First-principles data

At the DFT (PBEsol) level, AlIn6N7 [R3m] shows an elastic constant C44 of 47.57 GPa, a Poisson's ratio (Hill average) of 0.326, a Vickers hardness (empirical estimate) of 8.430 GPa, a longitudinal speed of sound in a polycrystal of 5.753 km/s, a transverse speed of sound in a polycrystal of 2.922 km/s and an elastic Debye temperature of 397.4 K.

At the DFT-LDA level, RhRb3F6 [R-3] shows a static dielectric constant of 5.6.

According to HSE06 hybrid DFT, LiFeF6 [R-3] (+1.8% shear strain between [0001] and [11-20]) has a lowest optical phonon at the zone centre (negative if imaginary) of 70.05 cm⁻¹.

At the r2SCAN+SOC level, KH2SI [Pmma] shows a formation energy of -0.81 eV per atom.